Computed values

Within MACE-MPA-0 (machine-learned potential), tetragonal Al$_{2}$Rh (I4/mmm, no. 139) is found to have an energy of formation of -0.77 eV/atom. tetragonal CN$_{3}$VZr$_{3}$ (P4/mmm, no. 123) was studied in LDA (remark: not the ground state; doubtful: it includes the strain energy of another functional's geometry), where its energy of formation equals -1.59 eV/atom. CrRh2S4 (Fd-3m) was studied in PET-OMat-S (machine-learned potential), where its energy of formation equals -0.46 eV/atom. Within BEEF-vdW, orthorhombic Hf$_{2}$SZr (Cmcm, no. 63) is found to have an energy of formation of -0.73 eV/atom. Within mBEEF, tetragonal AgCLa (P4/nmm, no. 129) is found to have an energy of formation of 0.35 eV/atom. trigonal Cu$_{2}$LaO$_{4}$Y (P$\bar{3}$m1, no. 164) was studied in r2SCAN, where its energy of formation equals -2.56 eV/atom. hexagonal Ge$_{4}$Rh$_{6}$Y (P$\bar{6}$m2, no. 187) was studied in rMS-RPBEl (remark: doubtful: it includes the strain energy of another functional's geometry), where its energy of formation equals -0.82 eV/atom. Within rVV10, triclinic C$_{2}$H$_{7}$N$_{3}$O$_{2}$ (P$\bar{1}$, no. 2) is found to have an energy of formation of -0.25 eV/atom. Within r2SCAN, PtPdSb4 (Fd-3m) is found to have an energy of formation of -0.24 eV/atom. Within r2SCAN, monoclinic Pb$_{2}$STe$_{3}$Zn$_{2}$ (C2/m, no. 12) is found to have an energy of formation of -0.40 eV/atom. Within r2SCAN+D3(BJ), trigonal S$_{4}$Se$_{2}$V$_{3}$ (P3m1, no. 156) is found to have an energy of formation of -1.00 eV/atom. cubic AlCoLiNb (F$\bar{4}$3m, no. 216) was studied in PBEsol, where its energy of formation equals -0.34 eV/atom. Within LDA, trigonal MoNb$_{2}$Se$_{4}$Te$_{2}$ (P3m1, no. 156) (remark: doubtful: it includes the strain energy of another functional's geometry) is found to have an energy of formation of -0.67 eV/atom. orthorhombic AgAu$_{2}$Pb$_{2}$Pd$_{3}$ (Amm2, no. 38) was studied in PET-OMat-S (machine-learned potential), where its energy of formation equals -0.10 eV/atom. MgRuNi2C (P4/mmm) was studied in WC (remark: doubtful: it includes the strain energy of another functional's geometry), where its energy of formation equals -0.14 eV/atom. Within PBEsol, orthorhombic Cd$_{3}$HgS$_{4}$ (Pmm2, no. 25) is found to have an energy of formation of -0.51 eV/atom. Within MACE-MPA-0 (machine-learned potential), InCu5 (P-3m1) is found to have an energy of formation of 0.22 eV/atom. Within LDA, full-Heusler Ir$_{2}$MnSi is found to have an energy of formation of -0.21 eV/atom. Within r2SCAN, Sr4CuAuBi2 (P4/mmm) is found to have an energy of formation of -0.77 eV/atom. Within MS-B86bl, trigonal Hf$_{2}$S$_{10}$Sn$_{3}$ (P$\bar{3}$m1, no. 164) (remark: doubtful: it includes the strain energy of another functional's geometry) is found to have an energy of formation of -0.80 eV/atom. Within PBEsol, monoclinic BaO$_{4}$Pd$_{2}$ (P2$_{1}$/m, no. 11) (remark: doubtful: two programs disagree under PBEsol) is found to have an energy of formation of -1.14 eV/atom. trigonal Al$_{2}$MgO$_{6}$Zr (P$\bar{3}$m1, no. 164) was studied in RPA@r2SCAN, where its energy of formation equals -3.21 eV/atom. monoclinic AgAu$_{4}$PdSn$_{2}$ (Pm, no. 6) (Pm order with 56% unlike pairs) was studied in r2SCAN, where its energy of formation equals -0.07 eV/atom. trigonal Mo$_{2}$Se$_{8}$Zr (P$\bar{3}$m1, no. 164) was studied in HSE06+D3(BJ) (remark: doubtful: it includes the strain energy of another functional's geometry), where its energy of formation equals -0.22 eV/atom.